Computed values

With r²SCAN+rVV10, we obtain for BiO2(100) [C2/c] grown on MoO3(100) [Pnma] a work of interfacial separation of 0.23 J m⁻², a shortest distance across the interface of 2.97 Å and an interface dipole barrier of -1.12 eV.

With r²SCAN+rVV10, we obtain for Pm-3n W(110) on F-43m BeSe(110) a shortest distance across the interface of 2.41 Å and an interface dipole barrier of -0.51 eV.

With r²SCAN+rVV10, we obtain for V2O5(001) [P2_1/m] grown on MgPSe3(0001) [R-3] a work of interfacial separation of 0.20 J m⁻², a shortest distance across the interface of 3.10 Å and an interface dipole barrier of 0.96 eV.

Calculations on RuSe2(100) [Pa-3] grown on LaCuO2(01-12) [R-3m] with r²SCAN+rVV10 yield a work of interfacial separation of 0.68 J m⁻², a shortest distance across the interface of 2.34 Å and an interface dipole barrier of 0.90 eV.

Calculations on monolayer BiOBr on Ga(010) with r²SCAN+rVV10 yield an unrelaxed W_sep of 0.232 J m⁻², an out-of-plane spacing between the 2D layer and the electrode of 3.461 Å and a WF of the contact of 4.897 eV.

With r²SCAN+rVV10 with HSE06 band edges, we obtain for the ZnO(11-20) [P6_3mc]/Ag2ZnSnS4(001) [I-42m] heterojunction an E_v(ZnO) - E_v(Ag2ZnSnS4) of -0.81 eV and an E_c(ZnO) - E_c(Ag2ZnSnS4) of 0.39 eV.

With r²SCAN+rVV10, we obtain for Immm Li2PdO2(011) on Ibam SiSe2(100) a work of interfacial separation of 0.25 J m⁻², a shortest distance across the interface of 2.66 Å and an interface dipole barrier of -0.12 eV.

With r2SCAN meta-GGA, we obtain for amorphous Ge0.8Ga0.2O1.9 deposited on GaN (remark: a learned potential made the glass) a density ρ of the insulating film of 3.772 g/cm³ and an electronic dielectric constant of the gate insulator of 2.679.

With r²SCAN+rVV10 with HSE06 band edges, we obtain for a TaO2(110) [P4_2/mnm]/InP(110) [F-43m] stack (remark: this method failed a lab check: a barrier's change between two metals on one substrate) a Φ_Bn of 0.17 eV and a Φ_Bp of 1.21 eV.

Calculations on HfZn on amorphous HfO2 with r2SCAN meta-GGA (remark: a learned potential made the glass; this method failed a lab check: effective work function on HfO₂) yield an eWF of 3.566 eV.

With r²SCAN+rVV10, we obtain for the CuCl(110) [F-43m]/Ga2AsP(100) [P-4m2] [zincblende (110)] heterojunction (remark: this method missed its lab check) an E_v(CuCl) - E_v(Ga2AsP) of 0.38 eV and an E_c(CuCl) - E_c(Ga2AsP) of -0.12 eV.

With r²SCAN+rVV10, we obtain for RuS2(100) [Pa-3] grown on NaLuS2(10-14) [R-3m] a work of interfacial separation of 1.13 J m⁻², a shortest distance across the interface of 2.62 Å and an interface dipole barrier of 0.95 eV.

With r²SCAN+rVV10, we obtain for Sb(0001) on In2O3(11−20) (corundum structure) (remark: this method failed a lab check: a work of adhesion's change between two substrates) a work of separation (WoS) of 0.54 J m⁻² and an interfacial work of adhesion (bounded above by 2γ of the metal) of 0.54 J m⁻².

With HSE06 hybrid DFT, we obtain for N in place of O at the interface of Pt(110) on β-Ga2O3(100) (1.89×10¹⁴ per cm²) (remark: a nearly equal site gives another shift; an idealized interface; the same calculation in r2SCAN failed its lab check on Si and Ge) a ΔE for O substitution in atomic layer 5 of beta-Ga2O3 vs. the main interface site of 1.48 eV and an energy of the dopant on an O site in the first atomic layer of beta-Ga2O3, measured from the main interface site of 0.00 eV.

With r²SCAN with HSE06 band edges, we obtain for crystalline W3Mo on amorphous ZrO2 with 2 O/nm² between them (remark: a learned potential made the glass; doubtful) a Φ_Bp of 3.903 eV.

Calculations on MoSi2(101) [I4/mmm] grown on LaYO3(001) [Pnma] with r²SCAN+rVV10 (remark: this method failed a lab check: work of separation) yield a work of interfacial separation of 1.78 J m⁻².

Calculations on the berlinite-structured GaPO4(01−12)/Fe(110) interface with r²SCAN+rVV10 with HSE06 band edges yield a Φ_Bn of 2.71 eV.

With HSE06 with spin–orbit coupling, we obtain for the In0.0625Al0.9375As0.6875P0.3125–Ga0.625Al0.375As heterointerface, (001) orientation, at the in-plane lattice constant of GaAs an E_c(Ga0.625Al0.375As) - E_c(In0.0625Al0.9375As0.6875P0.3125) of 0.278 eV, an E_v(In0.0625Al0.9375As0.6875P0.3125) - E_v(Ga0.625Al0.375As) of -0.425 eV, a calculated bandgap of In0.0625Al0.9375As0.6875P0.3125 of 1.959 eV and a calculated bandgap of Ga0.625Al0.375As of 1.812 eV.

With r²SCAN+rVV10, we obtain for the TiO2(110) (brookite type)/In(101) interface (remark: this method failed a lab check: a work of adhesion's change between two substrates) a work of separation (WoS) of 0.58 J m⁻², an interfacial work of adhesion (bounded above by 2γ of the metal) of 0.58 J m⁻² and a Young contact angle θ_Y of 83 deg.

With r²SCAN with HSE06 band edges, we obtain for LaZn deposited on β-Ga2O3(100) (remark: this method failed its lab check) a Φ_Bn of 0.01 eV and a Φ_Bp of 4.18 eV.

With r²SCAN+rVV10, we obtain for 1L-WTeS/1L-PtS2 an interfacial binding energy (E_b) of 16.19 meV Å⁻², a d_interlayer of 3.326 Å and an interfacial dipole step ΔV of 0.001 eV.

Calculations on NbRu(101) [P4/mmm] grown on SrS(100) [Fm-3m] with r²SCAN+rVV10 yield a shortest distance across the interface of 2.62 Å and an interface dipole barrier of 2.52 eV.

With HSE06 hybrid DFT, we obtain for the InGaAs2(112) [P-4m2] [zincblende (110)]/AlInAs2(100) [P-4m2] [zincblende (110)] heterojunction, lattice match 3 (remark: not checked against measurements) an E_v(InGaAs2) - E_v(AlInAs2) of 0.23 eV and an E_c(InGaAs2) - E_c(AlInAs2) of -0.60 eV.

With r²SCAN+rVV10 with HSE06 band edges, we obtain for P4/mmm TiAlN2(001) [rock salt (100)] on Fm-3m PbF2(111) (remark: this method failed a lab check: a barrier's change between two metals on one substrate) a Φ_Bp of 4.16 eV.